Calculated properties

formula, case, theory, remark, migration barrier of the pair of substitutional Cu and a vacancy on Rh sites (along [-101]) [eV], migration barrier of the pair of substitutional Cu and a vacancy on Rh sites (along [1-21]) [eV]
Cu diffusion along the coincidence interface of Rh(111) with Ti-terminated TiN(111), "matched at 16:13 surface cells, rotated by 13.9°, TiN strained by -0.4% and -0.4%", RPBE, "the same calculation in r2SCAN missed its lab check; an idealized interface; metastable, as the host can rebuild around the defect", 1.74, 1.74